DFT results

According to RPBE//r2SCAN+rVV10, the reaction SiH2(g) → SiH2* (addition to dangling bonds; the Si atom bridges the two sites) at two neighbouring atoms of a step's edge (bare Si and bare Si) on otherwise H-passivated Si(001)-2×1 surface with non-rebonded SB steps (surface cell area 4.73 nm²) (remark: r2SCAN+rVV10 missed its lab check on barriers; a barrierless path may exist; a spin crossing wasn't calculated) has a reverse barrier of 1.32 eV.